bare monoclinic HfO2(-111), surface O atom (bonded to 2 Hf, and to Ta of the adsorbate; 0.1 Å above the adsorbate-free surface's top heavy atom) beside intact adsorbed Ta(NMe2)5, coverage 0.76 per nm²; r2SCAN+rVV10 (remark: partly dissociated, with a bond stretched by over 18%); shortest bond length O-Hf 2.13 Å; longest bond length O-Hf 2.19 Å; bond length O-Ta (to the adsorbate) 1.99 Å